Simulation summary

Calculations on a free-standing (100) nanofilm (thickness 1.22 nm) of PtAl (P2_13, #198) (10 atomic layers, both faces Al/Pt-terminated and cut 0.92 Å above the next Al/Pt layer, with 4.2 F atoms/nm² adsorbed in an ordered layer on the top face) with r2SCAN yield a separation of atomic planes 1 and 2 from the top after relaxation of 0.861 Å, a separation of atomic planes 2 and 3 from the top after relaxation of 1.552 Å and a separation of atomic planes 3 and 4 from the top after relaxation of 0.897 Å.

With r2SCAN, we obtain for a free-standing (0001) nanofilm (thickness 0.71 nm) of WC (P-6m2, #187) (5 atomic layers, both faces W-terminated, with 6.8 F atoms/nm² adsorbed in an ordered layer on the top face) a separation of atomic planes 1 and 2 from the top after relaxation of 1.340 Å, a separation of atomic planes 2 and 3 from the top after relaxation of 1.458 Å and a separation of atomic planes 3 and 4 from the top after relaxation of 1.426 Å.